rev-vdW-DF2 predicts that the band of the symmetric N-H stretch of weakly hydrogen-bonded NH2 bonded to Si (one mode per cell) at the reacting site after the step Ru(chd)(CO)3 → Ru(chd)(CO)2* + CO (chd = 1,3-cyclohexadiene) on β-Si$_3$N$_4$(0001) with NH$_2$ and NH coverages of 6.0 and 6.0 nm⁻² (1.5 nm² cell) (remark: not checked against measurements; the product may have lower forms) has an infrared intensity (per cell, field normal to the surface) of 5.0 km/mol.